crystal	symmetry	system	theory	result
IrCoAl₂	#225	on the lattice of IrRhAl2	HISS	average DOS within approximately ±0.2 eV of the Fermi level 0.272 states/eV per atom; spin polarization near the Fermi level -4.31 %; largest local spin magnetic moment μ_spin 1.562 Bohr magnetons
VCu₃	#225	-	HSE06 hybrid DFT	average DOS within approximately ±0.2 eV of the Fermi level 0.354 states/eV per atom; ⟨vF⟩ 4.162 10⁵ m/s; G_Hill 55.17 GPa; VRH-averaged elastic modulus E 148.3 GPa; elastic stiffness coefficient c11 279.7 GPa; elastic stiffness coefficient c12 48.29 GPa
C40 TaGe₂	#181	-	r2SCAN meta-GGA	average DOS within approximately ±0.2 eV of the Fermi level 0.343 states/eV per atom
HfTa₃CN₃	#38	-	r2SCAN+SOC	average DOS within approximately ±0.2 eV of the Fermi level 0.283 states/eV per atom
BaLuPd₂Ga₂	#164	-	SCAN+rVV10	average DOS within approximately ±0.2 eV of the Fermi level 0.660 states/eV per atom
MnFe₂Co₃	#123	-	HISS	average DOS within approximately ±0.2 eV of the Fermi level 0.202 states/eV per atom; spin polarization near the Fermi level -5.95 %; G_Hill 124.3 GPa; VRH-averaged elastic modulus E 286.6 GPa; elastic stiffness coefficient c11 267.7 GPa; elastic stiffness coefficient c12 79.70 GPa
Ga₄PNSb₂	#38	-	r2SCAN meta-GGA	average DOS within approximately ±0.2 eV of the Fermi level 0.271 states/eV per atom
PdAgC₂	#194	-	r2SCAN meta-GGA	average DOS within approximately ±0.2 eV of the Fermi level 0.477 states/eV per atom
Zr₂N₂Te	#194	+2% biaxial strain in the (0001) plane, other dimensions held	MS-PBEl	average DOS within approximately ±0.2 eV of the Fermi level 0.100 states/eV per atom; E_strain 12.34 meV atom⁻¹; average of the two in-plane principal stresses (tension taken as positive) 5.992 GPa
RhIn₂	#123	-	LDA (VWN)	average DOS within approximately ±0.2 eV of the Fermi level 0.510 states/eV per atom; ⟨vF⟩ 6.876 10⁵ m/s
Ga2Sb	P63/mmc	+1.2% uniaxial strain along [0001]	optB86b-vdW	average DOS within approximately ±0.2 eV of the Fermi level 0.413 states/eV per atom
Hf3Te2	I4/mmm	+1.5% biaxial strain in the (001) plane, other dimensions held	r2SCAN+D3(BJ)	average DOS within approximately ±0.2 eV of the Fermi level 0.475 states/eV per atom; average of the two in-plane principal stresses (tension taken as positive) 3.341 GPa